{"compound": "the reaction CH3NH2* → CH3NH* + H* on Si-terminated Mo5Si3(110)", "method": "rev-vdW-DF2", "N-H distance in the transition state (breaking bond) [Å]": 1.44, "magnitude of the transition state's imaginary frequency (rigid slab) [cm-1]": 1191, "net Bader charge on the adsorbate in the transition state [e]": -0.24, "zero-point correction to the forward barrier [eV]": -0.17}
{"compound": "the reaction Hf(NH3)F3* → Hf(NH2)(HF)F2* on Hf/N-terminated HfN(100)", "method": "rev-vdW-DF2", "N-H distance in the transition state (breaking bond) [Å]": 3.02, "F-H distance in the transition state (forming bond) [Å]": 0.95, "magnitude of the transition state's imaginary frequency (rigid slab) [cm-1]": 155, "net Bader charge on the adsorbate in the transition state [e]": -0.54, "zero-point correction to the forward barrier [eV]": -0.07}
{"compound": "reaction of adsorbed NH3 with adsorbed I to give adsorbed NH2 and adsorbed HI on Mo(321) pre-covered with 6.3 I atoms per nm²", "system": "1.11 nm² surface supercell", "method": "rev-vdW-DF2", "N-H distance in the transition state (breaking bond) [Å]": 1.48, "H-I distance in the transition state (forming bond) [Å]": 1.81, "magnitude of the transition state's imaginary frequency (rigid slab) [cm-1]": 654, "net Bader charge on the adsorbate in the transition state [e]": -0.56, "zero-point correction to the forward barrier [eV]": -0.18}
{"compound": "the reaction CH3NH* → CH3N* + H* on Al-terminated NiAl(100)", "method": "rev-vdW-DF2", "N-H distance in the transition state (breaking bond) [Å]": 1.61, "magnitude of the transition state's imaginary frequency (rigid slab) [cm-1]": 1280, "net Bader charge on the adsorbate in the transition state [e]": -1.85, "zero-point correction to the forward barrier [eV]": -0.23}